DFT results

- gaseous GaF(OH), name: fluoro(hydroxo)gallium: ωB97M-V//ωB97X-D3(BJ) Ga 4s component of the MO hosting the attached electron after geometry relaxation of the anion 50 %, Ga 4p component of the MO hosting the attached electron after geometry relaxation of the anion 17 %, O 2p component of the MO hosting the attached electron after geometry relaxation of the anion 15 %, F 2p component of the MO hosting the attached electron after geometry relaxation of the anion 8 %, excess-electron orbital weight outside the occupied free-atom shells (relaxed anion) 6 %, rms radius of the added electron's orbital at the anion equilibrium geometry 1.8 Å
- gaseous GaClBr2, name: dibromochlorogallium: ωB97M-V//ωB97X-D3(BJ) Ga 4s component of the MO hosting the attached electron after geometry relaxation of the anion 35 %, Br 4p component of the MO hosting the attached electron after geometry relaxation of the anion 28 %, Ga 4p component of the MO hosting the attached electron after geometry relaxation of the anion 19 %, Cl 3p component of the MO hosting the attached electron after geometry relaxation of the anion 11 %, excess-electron orbital weight outside the occupied free-atom shells (relaxed anion) 7 %, rms radius of the added electron's orbital at the anion equilibrium geometry 2.2 Å